First-principles data

Crystal, Symmetry, Case, Functional, Remark, Surface energy [J/m^2]
Si2C, I-4m2, "(100) surface, 4.9 Å film", Tersoff (force field), -, 1.73
(110) Cd2OSe surface, I-42d, slab thickness = 5.9 Å, r2SCAN+D4, -, 0.65
(110) Rh3Ir surface, Pmmm, slab thickness = 4.4 Å, HSE06 hybrid DFT, doubtful: it includes the strain energy of another functional's geometry, 2.37
(010) Al3CuY2 surface, Cm, slab thickness = 6.6 Å, r2SCAN+SOC, -, 1.41
(100) Ag4Au5 surface, I4/mmm, slab thickness = 13.0 Å, HSE06 hybrid DFT, doubtful: it includes the strain energy of another functional's geometry, 1.01
Ti3MoCu2, P4/mmm, "(110) surface, 4.4 Å film", DFT-LDA, doubtful: it includes the strain energy of another functional's geometry, 2.20
(100) GaNiV4 surface, Cmmm, slab thickness = 9.8 Å, r2SCAN meta-GGA, -, 2.50
(110) ZrHfCSi surface, P4/mmm, slab thickness = 5.0 Å, DFT (PBEsol), -, 1.16
(110) AuLaBa2 surface, P4mm, slab thickness = 13.8 Å, PET-MAD-S 1.6 (machine-learned potential), -, 0.42
(11-20) GaNi2Y surface, R-3m, slab thickness = 12.3 Å, rev-vdW-DF2, doubtful: it includes the strain energy of another functional's geometry, 1.67
(11-20) Ru3Nb2Ti surface, P-3m1, slab thickness = 8.8 Å, SevenNet-l3i5 (machine-learned potential), -, 1.57
Zr2TiGeO8, Imm2, "(100) surface, 9.9 Å film", LDA+U, doubtful: it includes the strain energy of another functional's geometry, 1.29
(10-11) Sn4ZnRh2 surface, R-3m, slab thickness = 7.4 Å, HSE12s, doubtful: it includes the strain energy of another functional's geometry, 0.85
(001) Bi2SO6 surface, C2/c, slab thickness = 11.7 Å, DFT (PBEsol), -, 0.43
Ti3C2N, Immm, "(010) surface, 8.5 Å film", HSE06 hybrid DFT, doubtful: it includes the strain energy of another functional's geometry, 1.63
(10-11) Sn3As2S6 surface, P-3, slab thickness = 8.8 Å, MACE-MPA-0 (machine-learned potential), -, 0.06
(11-20) Ga5P2Sb3 surface, R3m, slab thickness = 6.2 Å, r2SCAN meta-GGA, -, 0.59
CrTiCN, P4mm, "(110) surface, 10.4 Å film", r2SCAN meta-GGA, doubtful, 1.51
(010) Pt2KRbO4 surface, Amm2, slab thickness = 9.5 Å, DFT-LDA, doubtful: it includes the strain energy of another functional's geometry, 0.32
CaRu2GeAs, I4mm, "(100) surface, 4.2 Å film", r2SCAN meta-GGA, -, 1.67
(110) AuPtTi surface, I4mm, slab thickness = 4.7 Å, DFT-LDA, doubtful: it includes the strain energy of another functional's geometry, 2.00
(110) Ga3PAs2 surface, C2221, slab thickness = 5.3 Å, DFT (PBEsol), "doubtful: the cells may differ in a second way, such as a distortion that only some of them made, so their differences needn't come from the stated change", 0.90
(001) BiLaO4 surface, C2/c, slab thickness = 8.3 Å, BLYP, doubtful: it includes the strain energy of another functional's geometry, 0.70
(010) In5Ag surface, Cmmm, slab thickness = 19.6 Å, r2SCAN meta-GGA, -, 0.33
(100) CuPdPtHf surface, I-4m2, slab thickness = 7.9 Å, DFT (PBEsol), -, 2.35
(010) YSbS3 surface, P21/m, slab thickness = 12.2 Å, PET-OMAD-S (machine-learned potential), -, 0.58
(10-11) Au3Ba2 surface, R-3m, slab thickness = 12.2 Å, HSE06 hybrid DFT, doubtful: it includes the strain energy of another functional's geometry, 0.60
(100) AlTiZrSc surface, P4/nmm, slab thickness = 10.4 Å, WC, doubtful: it includes the strain energy of another functional's geometry, 1.68
(100) Rh2LaB2N surface, I4/mmm, slab thickness = 9.7 Å, PET-OMat-S (machine-learned potential), -, 1.63
(100) Bi3Sr4Ba2O2 surface, I4/mmm, slab thickness = 7.6 Å, DFT (PBEsol), -, 0.63
(100) MoVN surface, P4/nmm, slab thickness = 7.2 Å, PET-OMat-S (machine-learned potential), -, 2.28
(110) InZnPt surface, F-43m, slab thickness = 8.7 Å, r2SCAN meta-GGA, -, 0.98